With rev-vdW-DF2, we obtain for CaAg3Ga2 (Cmmm, #65) (under biaxial strain of +2% in the (001) plane, other dimensions fixed) a density of states within about 0.2 eV of the Fermi energy of 0.367 states/eV per atom and a ⟨σ_∥⟩ (tension positive) of 2.680 GPa. With r2SCAN+rVV10, we obtain for CaSc2Te3 (P-3m1, #164) (lattice parameters set to CaY2Te3 values) a density of states within about 0.2 eV of the Fermi energy of 0.497 states/eV per atom. Calculations on PtNiSi (P4/nmm, #129) with r2SCAN-L yield a formation energy of -0.57 eV per atom. With SG4, we obtain for TiRhZn (C2/c, #15) a density of states within about 0.2 eV of the Fermi energy of 0.625 states/eV per atom.